DFT results

compound, case, functional, remark, result
"OH⁻ attack, with N(CH3)4⁺, on the Si-Si bond of SiF2-Si in water, at an edge site of a ten-atom Si cluster capped with H that models a Si(100) surface", "reactants plus 3 explicit H2O, preformed etchant complex conc. 1 M, associative mechanism, alt. to lowest path found", LC-ωPBE-D3(BJ)/SMD//B3LYP-D4, "this method missed its lab check; rough, as a constrained structure stands in for a saddle", Gibbs energy barrier at 25 °C (largest rise from the reactants or any minimum reached first) 46.5 kJ/mol
Ga-As bond breaking by HBr(aq) in GaAs modeled as a GaCl2(H2O)-AsH2 cluster, "extra explicit H2O: 3, etchant: 1 M and pre-associated, path: alternative to the lowest found, first step: metal binds the incoming group", LC-ωPBE-D3(BJ)/SMD//B3LYP-D4, "this method missed its lab check; the metal has fewer neighbors than in many solids, so may react far more easily than its film; the metal may hold too few waters; ωB97M-V's barriers on metals are below measured ones", Gibbs energy barrier at 25 °C (largest rise from the reactants or any minimum reached first) 29.8 kJ/mol
aqueous cleavage of the Si-C bond of Si(OH)2F-CH2SiH3 (a cluster model of SiC or SiCO) by two HF molecules, "associative reaction path, 1 M etchant as a preformed complex, 3 added explicit waters", r²SCAN-D4/SMD//B3LYP-D4, "this method missed its lab check; B3LYP-D4 and ωB97M-V disagree, so the saddle may be misplaced", "Gibbs energy barrier at 25 °C (largest rise from the reactants or any minimum reached first) 123.0 kJ/mol; log10 of the Eyring rate per bond in s⁻¹ (25 °C, 1 mol/L of preassociated etchant) -8.8"
"breaking of the Si-Ge bond of Si(OSiH3)2(GeH3)-GeH3 by the F⁻ anion in aqueous solution, a cluster model of SiGe below its native oxide", "associative pathway, 3 additional explicit waters, etchant concentration 1 mol/L", ωB97M-V/SMD//B3LYP-D4, this method missed its lab check; ωB97M-V's barriers for Ge and SiGe are far above those from measured etch rates, "Gibbs energy barrier at 25 °C (largest rise from the reactants or any minimum reached first) 37.5 kJ/mol; log10 of the Eyring rate per bond in s⁻¹ (25 °C, 1 mol/L of etchant) 6.2; log10 of the second-order Eyring rate constant per bond in L mol⁻¹ s⁻¹ (25 °C, dilute limit) 6.2"